ZnCuNi<sub>2</sub> [Fm-3m] by DFT (r2SCAN) => formation energy -0.10 eV per atom
Sc<sub>2</sub>Co<sub>3</sub>F<sub>15</sub> [P2/m] by r2SCAN+U => theoretical least direct gap 2.27 eV
SnRb<sub>2</sub>I [I-42m] by r2SCAN+rVV10 => magnetic moment 0.00 μB per atom
Sn<sub>2</sub>Rb<sub>5</sub>I<sub>3</sub> [C2] by hybrid DFT (HSE06) => theoretical band gap 1.40 eV
NaCs<sub>2</sub>Sb<sub>7</sub> [P1] by HSEsol => volume 41.8 Å³ per atom
K<sub>2</sub>GeTeO<sub>6</sub> [R3] by DFT (r2SCAN) => formation energy -1.65 eV per atom
Mn<sub>4</sub>AsCl<sub>5</sub> [C2/m] by r2SCAN+U+rVV10 => volume 21.8 Å³ per atom
Heusler InCu<sub>2</sub>Sc by DFT (r2SCAN) => formation energy -0.36 eV per atom